First-principles data

- F2 Hg1 (Fm3̄m): DFT (r2SCAN) isotropic shear modulus μ (Hill approximation) 20.10 GPa, Hill Young's modulus EH 56.74 GPa, C11 158.9 GPa, C12 81.17 GPa, C44 12.50 GPa, maximum phonon frequency at Γ (simulation cell) 374.9 1/cm
- Ge1 Si1 Ta1 (P4/mmm): DFT (PBEsol) D(E) averaged from about 0.2 eV below to about 0.2 eV above EF 0.267 states/eV per atom, direction-averaged Drude plasma frequency 5.454 eV, intraband plasma frequency ωp (E ∥ ab) 5.825 eV, unscreened plasma frequency along c 4.622 eV, direction-averaged ρλ 13.60 10⁻¹⁶ Ω m², ρλ perpendicular to the c-axis 12.30 10⁻¹⁶ Ω m²